Computed values

| Compound | Symmetry | Case | Functional | Remark | Energy of formation [eV per atom] |
|---|---|---|---|---|---|
| Ga3PAsSb | Imm2 | - | PBE | - | -0.26 |
| ordered CdS0.5Se0.5 | Pmn21 | - | PET-OMAD-S (machine-learned potential) | - | -0.60 |
| TaMoSe4 | Cm | - | PET-OMat-S (machine-learned potential) | doubtful: it includes the strain energy of another functional's geometry | -0.71 |
| Hf2TiVO8 | C222 | - | PBEsol | - | -3.16 |
| WMoS4 | Pmma | sheet, 1 layer | rev-vdW-DF2 | - | -0.99 |
| TeSe | C2 | - | PET-OMAD-S (machine-learned potential) | - | -0.02 |
| titanium(III) oxybromide | Pmmn | - | LDA | - | -2.54 |
| TiSi2O6 | C2 | - | r2SCAN | - | -3.07 |
| In3Sn | Fm-3m | - | PBE | - | 0.01 |
| SnGeSeTe | Pmc21 | 2D slab, 1 layer | rev-vdW-DF2 | - | -0.08 |
| In3AsSb2 | P-3m1 | - | SevenNet-0 (machine-learned potential) | - | -0.03 |
| strontium copper tungstate | I4/m | - | PBE | - | -2.26 |
| PtAgCu3 | R3m | - | AM05 | doubtful: it includes the strain energy of another functional's geometry | 0.06 |
| Na4IrO4 | I4/m | - | SevenNet-l3i5 (machine-learned potential) | - | -1.27 |
| In2ClI | C2/m | - | PBEsol | - | -0.69 |
| Ta2W2Mo2As5P | Cm | - | PBE | - | -0.25 |
| Hf2ZrSe6 | C2/m | 2D slab, 1 layer | PBE+D3(BJ) | - | -1.23 |
| LiCdPtSn | F-43m | - | r²SCAN+rVV10 | doubtful: it includes the strain energy of another functional's geometry | -0.51 |
| SnSi5C6 | P3m1 | - | PET-MAD-S 1.6 (machine-learned potential) | - | -0.06 |
| Ta2VNb3C6 | C2/m | - | PBEsol | - | -0.61 |
| MoAsI | R3m | 2D slab, 1 layer | MACE-MPA-0 (machine-learned potential) | doubtful: it includes the strain energy of another functional's geometry | 0.14 |
| ordered Hf0.5Zr0.5O2 | P21/m | - | MACE-MPA-0+D3(BJ) (machine-learned potential) | - | -3.66 |
| TiPtGe2 | Pmn21 | - | PBEsol | - | -0.55 |
| PtPdGeSi | Pmn21 | - | LDA | doubtful: it includes the strain energy of another functional's geometry | -0.61 |
| Sn2AuAg4In5 | Cm | - | r2SCAN | - | 0.01 |
| GaAlSe3 | R32 | - | SCAN | doubtful: it includes the strain energy of another functional's geometry | -0.66 |
| HfGeZrTiO8 | Pm | - | vdW-DF-C09 | doubtful: it includes the strain energy of another functional's geometry | -3.10 |
| ordered Sn0.1Si0.4Ge0.5 | Imm2 | - | LDA | doubtful: it includes the strain energy of another functional's geometry | 0.05 |
| La2ScAlO6 | Cm | - | PBEsol | - | -3.39 |
| NiAl5 | C2/m | - | PBEsol | - | -0.15 |
| Ba2SrCa3Hg4 | Pm | - | PBE | doubtful: it relaxed to a cell whose proportions differ from the given one's by over 8% | -0.56 |
| Zn6WTeN8 | Pm | - | PBE | doubtful: it includes the strain energy of another functional's geometry | 0.03 |